1. Pt(111) (Fm3̄m) on top of MnPS₃(001) (C2/m): r²SCAN+rVV10 (remark: this method failed a lab check: work of separation) work of separation 1.27 J/m²
2. CdZnTe₂(100) (P4̄m2) [zincblende (110)] on top of InAs(110) (F4̄3m): r²SCAN+rVV10 work of separation 1.07 J/m², shortest distance across 2.58 Å, interface dipole 0.0501 eV
3. AuSn(101̄0) (P6₃/mmc) on top of B₆O(101̄1) (R3̄m): r²SCAN+rVV10 (remark: this method failed a lab check: work of separation) work of separation 2.23 J/m²
4. P2/c GdTaO4(010) on P-3m1 BaMg2P2(0001): r²SCAN+rVV10 work of separation 0.866 J/m², shortest distance across 2.00 Å, interface dipole -0.180 eV
5. P4/mmm BaNb7O9(001) on P42/mnm TiO2(100): r²SCAN+rVV10 (remark: this method failed a lab check: work of separation) work of separation 1.04 J/m²
6. Ibam Ba2ZnAs2(010) on P63mc CdS(10-10), fit 2: r²SCAN+rVV10 work of separation 0.912 J/m², shortest distance across 2.71 Å, interface dipole -2.72 eV
7. Pnma Cd2GeAs4(001) on Pnna GeAsSe(001): r²SCAN+rVV10 work of separation 0.297 J/m², shortest distance across 3.37 Å, interface dipole 0.000861 eV
8. AgAlO₂(101̄0) (P6₃/mmc) on top of InP(100) (F4̄3m), coincidence cell 2: r²SCAN+rVV10 work of separation 0.796 J/m², shortest distance across 2.18 Å, interface dipole -0.0978 eV
9. MgS(100) (Fm3̄m) on top of InAs(110) (F4̄3m): r²SCAN+rVV10 work of separation 0.292 J/m², shortest distance across 2.93 Å, interface dipole -0.0352 eV
10. WS₂(0001) (P6₃/mmc) on top of LaAlO₃(0001) (R3̄c): r²SCAN+rVV10 work of separation 0.377 J/m², shortest distance across 2.99 Å, interface dipole 0.0307 eV
11. Hf₃AlN(001) (Cmcm) on top of Hf₅Ge₃(101̄0) (P6₃/mcm): r²SCAN+rVV10 work of separation 3.22 J/m², shortest distance across 2.66 Å, contact potential 0.188 eV
12. YB₂(112̄0) (P6/mmm) on top of Nb₅Se₄(100) (I4/m), coincidence cell 2: r²SCAN+rVV10 work of separation 1.29 J/m², shortest distance across 2.13 Å, contact potential -1.05 eV
13. CuBr(110) (F4̄3m) on top of Ga₇Te₁₀(011̄2) (R32): r²SCAN+rVV10 work of separation 0.342 J/m², shortest distance across 2.45 Å, interface dipole -0.0517 eV
14. YH₂(111) (Fm3̄m) on top of Cu₂HgSiSe₄(110) (Pmn2₁): r²SCAN+rVV10 (remark: this method failed a lab check: work of separation) work of separation 1.27 J/m²
15. Ca₄Bi₂O(001) (I4/mmm) on top of InSe(0001) (P6̄m2): r²SCAN+rVV10 work of separation 0.349 J/m², shortest distance across 3.30 Å, interface dipole -0.511 eV
16. SrAl₄O₇(100) (C2/c) on top of CsCl(100) (Pm3̄m): r²SCAN+rVV10 work of separation 0.563 J/m², shortest distance across 2.50 Å, interface dipole 1.67 eV